Simulation summary

| formula | functional | remark | electron barrier [eV] | hole barrier [eV] |
|---|---|---|---|---|
| PtPb4/6H-SiC(000-1) stack | r2SCAN with HSE06 band edges | this method failed its lab check | 1.22 | 1.69 |
| LaPd3 on c-BN(001) | r2SCAN with HSE06 band edges | this method failed its lab check | 3.61 | 2.18 |